Within r2SCAN meta-GGA, Li3Zn2Sn4 in No. 194 is found to have a mean Li Bader volume of 4.0 Å³, a mean Zn Bader volume of 21.4 Å³ and a mean Sn Bader volume of 35.0 Å³.
C6H6BrClKNO3S in No. 14 was studied in r²SCAN+rVV10, where its mean Br Bader volume equals 33.2 Å³ and its mean Cl Bader volume equals 29.4 Å³.
Within r2SCAN meta-GGA, YAu3Al in No. 11 is found to have a mean Y Bader volume of 15.0 Å³, a mean Au Bader volume of 24.8 Å³ and a mean Al Bader volume of 7.4 Å³.
AuIrF6 in No. 2 was studied in r2SCAN meta-GGA, where its mean Au Bader volume equals 19.6 Å³, its mean Ir Bader volume equals 11.9 Å³ and its mean F Bader volume equals 13.7 Å³.
Within r2SCAN meta-GGA, Ca2YRh9 in No. 166 is found to have a mean Ca Bader volume of 12.7 Å³, a mean Y Bader volume of 14.8 Å³ and a mean Rh Bader volume of 18.4 Å³.
Within r2SCAN meta-GGA, La4Rh3Ga in No. 25 is found to have a mean La Bader volume of 23.4 Å³, a mean Rh Bader volume of 26.7 Å³ and a mean Ga Bader volume of 24.1 Å³.
Within r2SCAN meta-GGA, Y3InGe in Fmm2 is found to have a mean Y Bader volume of 18.7 Å³, a mean In Bader volume of 40.2 Å³ and a mean Ge Bader volume of 35.7 Å³.
Within r2SCAN meta-GGA, KUSbO6 in No. 46 is found to have a mean K Bader volume of 21.4 Å³, a mean U Bader volume of 14.3 Å³, a mean Sb Bader volume of 9.0 Å³ and a mean O Bader volume of 16.1 Å³.
Within r²SCAN+U, Ba2FeSnO6 in No. 225 is found to have a mean Ba Bader volume of 20.8 Å³, a mean Fe Bader volume of 7.1 Å³, a mean Sn Bader volume of 9.7 Å³ and a mean O Bader volume of 12.5 Å³.
SrLaAuTe2S in No. 63 was studied in r²SCAN+rVV10, where its mean Sr Bader volume equals 20.0 Å³, its mean La Bader volume equals 21.6 Å³, its mean Au Bader volume equals 25.1 Å³, its mean Te Bader volume equals 39.9 Å³ and its mean S Bader volume equals 26.5 Å³.
Within r²SCAN+rVV10, Ba2CuTe2F2 in No. 115 is found to have a mean Ba Bader volume of 24.8 Å³, a mean Cu Bader volume of 15.6 Å³, a mean Te Bader volume of 39.7 Å³ and a mean F Bader volume of 14.8 Å³.
MgRhCu2 in No. 216 was studied in r2SCAN meta-GGA, where its mean Mg Bader volume equals 5.0 Å³, its mean Rh Bader volume equals 20.5 Å³ and its mean Cu Bader volume equals 13.7 Å³.